Calculated properties

compound & symmetry & theory & result \\
\hline
perchlorotrisilane (Si3Cl8) & F-43c & r2SCAN+rVV10 & ΔE(VB1–VB2) 0.00 eV \\
RhPtSrO6 & P312 & r²SCAN & K/G 2.52; longitudinal speed of sound 4.97 km/s; transverse elastic wave velocity vt 2.53 km/s; average acoustic velocity 2.84 km/s; θD 351 K; theoretical minimum κL 0.96 W/(m·K) \\
FrGdMnSe3 & Cmcm & r2SCAN+rVV10 & absolute local spin moment on Gd including SOC 6.96 μB; absolute local spin moment on Mn including SOC 4.14 μB \\
BiCaSr2O6 & P21/c & r²SCAN & n(Bi 6s) per atom summed over filled states 0.9; mean energy of the filled bismuth 6s states measured from the Fermi level -7.91 eV; n(Bi 6p) per atom summed over filled states 1.1; mean energy of the filled bismuth 6p states measured from the Fermi level -3.30 eV; n(O 2p) per atom summed over filled states 5.1; mean energy of the filled oxygen 2p states measured from the Fermi level -1.28 eV \\
Ga3Ni4Mn & R-3m & r²SCAN & DOS at the Fermi level 0.44 per eV per atom \\
Ga3Co4Mn & Pmmm & r²SCAN & site-resolved magnetic moment (Mn) 3.34 μB \\
Au5PtLa6 & Immm & r²SCAN & ħω_p (intraband, unscreened) 4.39 eV; minimum Drude plasma frequency over polarization directions 4.10 eV; energy of the lowest plasmon mode 10.48 eV; −ε′/ε″ (633 nm) 0.32; total solar absorptance of an opaque surface 39 %; T_vis of a 10 nm film 37 % \\
Mo6MnTe6 & C2/m & r2SCAN+rVV10 & C11 81.7 GPa; C12 26.6 GPa; C13 15.0 GPa; C22 212 GPa; C23 10.7 GPa; C33 35.0 GPa \\
BaVOF5 & Pbcm & r²SCAN & n(F 2p) per atom summed over filled states 5.6; normalized first moment of the occupied F 2p projected density of states about the VBM -1.96 eV \\
Rh2NiTe4 & Fd-3m & r²SCAN & dNN(Ni–Te) 2.45 Å; dNN(Rh–Te) 2.65 Å \\
AuRuLa2N & P4/mmm & r²SCAN & real permittivity ε′ at 633 nm -4.2; imaginary part of the dielectric constant at a wavelength of 633 nm 19 \\
Li2AsHS4 & Pmn21 & r2SCAN shifted to the HSE06 gap & a-axis refractive index at 589 nm 2.15; nb(589 nm) 2.16; index of refraction for c-polarized light (589 nm) 2.15 \\
Sn4Cu2TiHf & P4mm & r²SCAN & ε2^inter(0.5 eV) 50; ε2^inter(0.75 eV) 35; ε2^inter(1 eV) 24; ε2^inter(1.25 eV) 30; ε2^inter(1.5 eV) 31; ε2^inter(2 eV) 26 \\
Co2BaAsP & I4mm & r²SCAN & net spin moment 0.22 μB per atom \\
Sr2Ca2BiSbO & I4mm & r2SCAN shifted to the HSE06 gap+SOC & ordinary-ray index of refraction at a wavelength of 589 nm 3.28; index of refraction for c-polarized light (589 nm) 3.32 \\
Pt2MoGe2Si & Pmc21 & r²SCAN & Mo 4d partial density of states at the Fermi level per eV per Mo atom 0.48; Pt 5d partial density of states at the Fermi level per eV per Pt atom 0.13; Ge 4s partial density of states at the Fermi level per eV per Ge atom 0.026; Ge 4p partial density of states at the Fermi level per eV per Ge atom 0.11; Si 3p partial density of states at the Fermi level per eV per Si atom 0.099 \\
Mg3Ni & P42/mnm & r²SCAN & avg. Bader charge (Mg) 1.31 e; avg. Bader charge (Ni) -3.93 e \\
BiTaTi & P4/nmm & r2SCAN+rVV10 & n(Ti 3d) per atom summed over filled states 2.8; mean energy of the filled titanium 3d states measured from the Fermi level -1.35 eV; n(Ta 5d) per atom summed over filled states 4.1; mean energy of the filled tantalum 5d states measured from the Fermi level -1.62 eV; n(Bi 6s) per atom summed over filled states 1.8; mean energy of the filled bismuth 6s states measured from the Fermi level -10.79 eV \\
Hf6ZrTi & Amm2 & r²SCAN & color coordinate L* 81; a* -3; CIELAB b* (+ yellow, − blue) 2; CIE 1976 a,b chroma 4 \\
Y4AgInO & Cmcm & r²SCAN & Y 4d partial density of states at the Fermi level per eV per Y atom 0.25; Ag 4d partial density of states at the Fermi level per eV per Ag atom 0.017; In 5s partial density of states at the Fermi level per eV per In atom 0.004; In 5p partial density of states at the Fermi level per eV per In atom 0.13; O 2p partial density of states at the Fermi level per eV per O atom 0.010 \\
RuFe3Sc2 & R-3m & r²SCAN & plasma frequency 3.33 eV; rms band velocity at the Fermi level 3.61 ×10⁵ m/s; ρ0λ product 17.7 ×10⁻¹⁶ Ω m²; ħω_p,min 3.03 eV; ωp,max 3.88 eV; figure of merit ρλ along the optimal transport axis 14.3 ×10⁻¹⁶ Ω m² \\
Zn8PdTi2 & C2/m & r²SCAN & C44 63.1 GPa; C55 28.7 GPa; C66 62.0 GPa; C15 -22.0 GPa; C25 -4.6 GPa; C35 28.9 GPa \\
V3Mg2O8 & C2/m & r2SCAN+U & hull distance 55 meV/atom; theoretical density 3.98 g/cc \\
InYSi & Cmcm & r²SCAN & ρλ along the worst axis 17.8 ×10⁻¹⁶ Ω m² \\